formula, symmetry, case, theory, calculated smallest direct gap [eV], measured
ordered AlP₀.₇₅As₀.₂₅, Amm2, -, GW (G0W0@PBE), 2.175, -
ordered In₀.₅Ga₀.₅P, P3m1, ε_biax = +0.8% in the (0001) plane, HSE06@PBE, 1.318, "unstrained In0.5Ga0.5P (alloy, F-43m): band gap 1.9 eV (298 K, direct, disordered, lattice-matched to GaAs, spectroscopic ellipsometry)"
NaS, P63/mmc, at 6 GPa, HSE06@PBE, 2.462, -
As2 Ga3 P1, P3m1, -, B3LYP, 1.640, -
ordered Sc₀.₅Ga₀.₅N, R3̄m, "under biaxial strain of +1% in the (101̄0) plane, other dimensions fixed", optB88-vdW, 2.487, -
B3 BeS, -, "ε_[001] = -0.75%, uniaxial", rSCAN, 6.175, -
S2 Se4 Sn3, -, two-dimensional structure, PBE, 0.872, -
ordered Hf₀.₅Zr₀.₅O₂, P4̄m2, ε_biax = +1% in the (110) plane, GW (G0W0@PBE), 5.846, -
Ga1 Ge1 H1 Sr1, P3m1, ε_biax = -1% in the (101̄0) plane, LDA, 0.175, -
Cd3 Ge1 In2 O8, Cm, "ε_[100] = -3%, uniaxial", PBE0@PBE, 2.813, -
chalcopyrite CuAlTe₂, -, -, HSE06, 1.789, band gap 2.06 eV
ZnGeO3, C2/m, on the lattice of ZnSnO3, HSEsol, 2.097, -
Hf3ZrO8, P-4m2, -, GW (G0W0@PBE), 6.013, -
ordered ScMg₀.₅Cd₀.₅InO₄, Pm, -, HSE03, 3.015, -
HgBe3S3Se, P3m1, -, PBE, 0.176, -
GeSi5, P2/m, -, HSE06@PBE, 1.241, -